Simulation summary

elementary step cyclo-C6* → open-chain C6* over Ir(211), chain-C6: a chain of bare carbon atoms, ring-C6: a ring of bare carbon atoms by harmonic transition-state theory on RPBE//rev-vdW-DF2 -> log10 of the forward rate coefficient in s⁻¹ at 200 °C 5.5, log10 of the forward rate coefficient in s⁻¹ at 300 °C 6.9, log10 of the forward rate coefficient in s⁻¹ at 400 °C 7.8, 300 °C reverse rate constant, log10(k/s⁻¹) -4.3